{"compound": "AcHgO6I", "space_group": "P312", "system": "+3% biaxial (0001) strain at constant perpendicular cell length", "method": "r2SCAN+D3(BJ)", "strain energy E_s [meV per atom]": 25.51, "average of the two in-plane principal stresses (tension taken as positive) [GPa]": 8.180}
{"compound": "wurtzite GaN", "space_group": "P63mc", "system": "+3% biaxial strain in the (10-10) plane, other dimensions held", "method": "GAM", "strain energy E_s [meV per atom]": 22.91, "average of the two in-plane principal stresses (tension taken as positive) [GPa]": 9.751}
{"compound": "Ba3SrGa4Si4 (barium strontium gallium silicide)", "space_group": "P-6m2", "system": "-0.75% uniaxial deformation along [0001]", "method": "PET-MAD-S 1.6 (machine-learned potential)", "strain energy E_s [meV per atom]": 0.415, "σ (uniaxial, tension positive) [GPa]": -0.660}
{"compound": "HfW2O8", "space_group": "P-3m1", "system": "+1.6% biaxial strain in the (0001) plane, other dimensions held", "method": "r2SCAN+D3(BJ)-ATM+SOC", "strain energy E_s [meV per atom]": 4.772, "average of the two in-plane principal stresses (tension taken as positive) [GPa]": 2.896}
{"compound": "Si", "space_group": "Ia-3", "system": "+1% biaxial strain in the (111) plane", "method": "PBEsol", "strain energy E_s [meV per atom]": 2.048, "average of the two in-plane principal stresses (tension taken as positive) [GPa]": 1.816}
{"compound": "K3HCl2", "space_group": "P-3m1", "system": "+1.5% uniaxial deformation along [11-20]", "method": "PET-OMat-S (machine-learned potential)", "strain energy E_s [meV per atom]": 0.387, "σ (uniaxial, tension positive) [GPa]": 0.277}
{"compound": "CuPN2", "space_group": "I-42d", "system": "ε = +2.4% along [001], all other strain components zero", "method": "AM05", "strain energy E_s [meV per atom]": 5.786, "σ (uniaxial, tension positive) [GPa]": 7.929}
{"compound": "tetragonal SiS2", "space_group": "I-42d", "system": "-0.8% biaxial strain in the (100) plane", "method": "r²SCAN", "strain energy E_s [meV per atom]": 0.835, "average of the two in-plane principal stresses (tension taken as positive) [GPa]": -0.676}
{"compound": "Mg3BN3", "space_group": "P63/mmc", "system": "+1.5% biaxial strain in the (0001) plane, other dimensions held", "method": "r2SCAN+rVV10", "strain energy E_s [meV per atom]": 4.069, "average of the two in-plane principal stresses (tension taken as positive) [GPa]": 3.666}
{"compound": "2H-BaNiO3", "space_group": "P6_3/mmc", "system": "-1% uniaxial deformation along [0001]", "method": "r2SCAN+rVV10", "strain energy E_s [meV per atom]": 1.126, "σ (uniaxial, tension positive) [GPa]": -2.782}
{"compound": "LaLuCu2O2Se2", "space_group": "P4mm", "system": "ε_biax = -1% in the (100) plane", "method": "r²SCAN", "strain energy E_s [meV per atom]": 1.836, "average of the two in-plane principal stresses (tension taken as positive) [GPa]": -1.756}
{"compound": "MgLi2SiTe4", "space_group": "I-42m", "system": "+2% uniaxial deformation along [100]", "method": "r²SCAN", "strain energy E_s [meV per atom]": 0.892, "σ (uniaxial, tension positive) [GPa]": 0.483}